DFT results

According to a mean-field microkinetic model on optB88-vdW//rev-vdW-DF2 (worse than guessing on published processes), Al3Ta thermal ALD (substrate: Al-terminated Al3Ta(110), first pulse: Ta(N(CH3)2)5, second pulse: Al(C2H5)3) (doses: 10 Pa for 2 s then 100 Pa for 10 s, with 5 s purges) (remark: this model missed its lab check; the model has no sink for the precursor's carbon, so any that stays limits growth; no growth of Al3Ta, with solid AlN favoured; that may be false, as this functional puts deposition too far uphill) has a net GPC (Al, 100 °C) of 0.00 atoms/nm² and a net GPC (Ta, 100 °C) of 0.00 atoms/nm².

At the a mean-field microkinetic model on r2SCAN+rVV10//rev-vdW-DF2 (worse than guessing on published processes) level, thermal ALD of CuAl2 on Al-terminated θ-CuAl2(001) from [Cu(iPr-amd)]2, then Al(CH3)3, then H2 (doses: 10 Pa for 2 s then 100 Pa for 10 s then 100 Pa for 10 s, with 5 s purges, iPr-amd: N,N'-diisopropylacetamidinate) (remark: this model missed its lab check; the precursor already loosens a ligand as it lands; the model has no sink for the precursor's carbon, so any that stays limits growth; saturation is unsure, as dense layers rebuild the surface; the cycles deposit an excess of the co-reactant's metal, off the film's composition, with solid AlN favoured; the co-reactant alone keeps depositing its own metal) shows a net GPC (Al, 400 °C) of 69 atoms/nm² and a net GPC (Cu, 400 °C) of 0.57 atoms/nm².

At the a mean-field microkinetic model on optB88-vdW//rev-vdW-DF2 (worse than guessing on published processes) level, thermal ALD of TiAl on Al-terminated γ-TiAl(110) from Ti(N(CH3)2)3Cp, then Al(CH3)3 (doses: 10 Pa for 2 s then 100 Pa for 10 s, with 5 s purges) (remark: this model missed its lab check; the model has no sink for the precursor's carbon, so any that stays limits growth; no growth of TiAl, with solid TiC favoured; that may be false, as this functional puts deposition too far uphill; not yet steady) shows a net GPC (Al, 200 °C) of 0.0092 atoms/nm², a net GPC (Ti, 200 °C) of 0.00 atoms/nm², a net GPC (Al, 300 °C) of 0.0070 atoms/nm² and a net GPC (Ti, 300 °C) of 0.00 atoms/nm².

According to a mean-field microkinetic model on r2SCAN+rVV10//rev-vdW-DF2 (worse than guessing on published processes), thermal ALD of RhAl on Al/Rh-terminated RhAl(110) from [RhCl(CO)2]2, then AlH3(N(CH3)3) (doses: 10 Pa for 2 s then 100 Pa for 10 s, with 5 s purges) (remark: this model missed its lab check; growth from the precursor alone may be false; the model has no sink for the precursor's carbon, so any that stays limits growth; no growth of RhAl, with solid C favoured; that may be false, as this functional puts deposition too far uphill; the cycles swing, perhaps falsely, and their mean is taken) has a net GPC (Al, 100 °C) of 0.030 atoms/nm² and a net GPC (Rh, 100 °C) of 0.018 atoms/nm².

According to a mean-field microkinetic model on r2SCAN+rVV10//rev-vdW-DF2 (worse than guessing on published processes), thermal ALD of Al3Sc on Al/Sc-terminated Al3Sc(111) from Sc(Me-amd)Cp2, then AlCl3, then H2 (doses: 10 Pa for 2 s then 100 Pa for 10 s then 100 Pa for 10 s, with 5 s purges, Me-amd: N,N'-dimethylacetamidinate) (remark: this model missed its lab check; the model has no sink for the precursor's carbon, so any that stays limits growth; saturation is unsure, as dense layers rebuild the surface; no growth of Al3Sc, with solid AlN favoured; that may be false, as this functional puts deposition too far uphill) has a net GPC (Al, 100 °C) of 0.00 atoms/nm², a net GPC (Sc, 100 °C) of 0.00 atoms/nm², a net GPC (Al, 200 °C) of 0.00 atoms/nm² and a net GPC (Sc, 200 °C) of 0.00 atoms/nm².

According to a mean-field microkinetic model on rev-vdW-DF2 (worse than guessing on published processes), thermal ALD of RuAl on Al-terminated RuAl(100) from [RuCl2(CO)3]2, then Al(C2H5)3 (doses: 10 Pa for 2 s then 100 Pa for 10 s, with 5 s purges) (remark: this model missed its lab check; growth from the precursor alone may be false; the model has no sink for the precursor's carbon, so any that stays limits growth; no growth of RuAl, with solid C favoured; that may be false, as this functional puts deposition too far uphill) has a net GPC (Al, 100 °C) of 0.00 atoms/nm² and a net GPC (Ru, 100 °C) of 0.00 atoms/nm².

At the a mean-field microkinetic model on optB88-vdW//rev-vdW-DF2 (worse than guessing on published processes) level, thermal ALD of IrAl on Al/Ir-terminated IrAl(110) from Ir(C2H4)2Cp, then Al(N(CH3)2)3, then H2 (doses: 10 Pa for 2 s then 100 Pa for 10 s then 100 Pa for 10 s, with 5 s purges) (remark: this model missed its lab check; the model has no sink for the precursor's carbon, so any that stays limits growth; self-limited growth) shows a net GPC (Al, 300 °C) of 2.0 atoms/nm² and a net GPC (Ir, 300 °C) of 2.0 atoms/nm².

According to a mean-field microkinetic model on r2SCAN+rVV10//rev-vdW-DF2 (worse than guessing on published processes), thermal ALD of Al3Ti on Al-terminated Al3Ti(110) from Ti(CH3)2Cp2, then Al(CH3)3 (doses: 10 Pa for 2 s then 100 Pa for 10 s, with 5 s purges) (remark: this model missed its lab check; the model has no sink for the precursor's carbon, so any that stays limits growth; saturation is unsure, as dense layers rebuild the surface; the cycles deposit an excess of the co-reactant's metal, with solid C favoured; the co-reactant alone keeps depositing its own metal) has a net GPC (Al, 400 °C) of 49 atoms/nm² and a net GPC (Ti, 400 °C) of 0.023 atoms/nm².

At the a mean-field microkinetic model on rev-vdW-DF2 (worse than guessing on published processes) level, thermal ALD of CoAl on Al/Co-terminated CoAl(110) from CoCp(CO)2, then Al(CH3CH(CH2)CH3)3 (doses: 10 Pa for 2 s then 100 Pa for 10 s, with 5 s purges) (remark: this model missed its lab check; the model has no sink for the precursor's carbon, so any that stays limits growth; no growth of CoAl, with solid C favoured; that may be false, as this functional puts deposition too far uphill) shows a net GPC (Al, 400 °C) of 0.00 atoms/nm² and a net GPC (Co, 400 °C) of 0.00 atoms/nm².

According to a mean-field microkinetic model on optB88-vdW//rev-vdW-DF2 (worse than guessing on published processes), thermal ALD of NiAl on Al/Ni-terminated NiAl(110) from Ni(iPr-dad)2, then AlH3(N(CH3)3) (doses: 10 Pa for 2 s then 100 Pa for 10 s, with 5 s purges, iPr-dad: 1,4-diisopropyl-1,4-diazabutadiene) (remark: this model missed its lab check; the model has no sink for the precursor's carbon, so any that stays limits growth; the cycles deposit an excess of the co-reactant's metal, with solid AlN favoured; the co-reactant alone keeps depositing its own metal) has a net GPC (Al, 200 °C) of 1.3e+07 atoms/nm², a net GPC (Ni, 200 °C) of 0.098 atoms/nm², a net GPC (Al, 300 °C) of 1.2e+07 atoms/nm² and a net GPC (Ni, 300 °C) of 0.083 atoms/nm².